Simulation summary

compound; space group; theory; calculated bandgap energy [eV]
tetragonal Zn₅Re₂N₈ (zinc rhenium nitride); I-4m2; DFT-HSE06; 1.94
monoclinic BaRuO₄ (barium ruthenium oxide); P2₁/c; DFT-r2SCAN; 1.19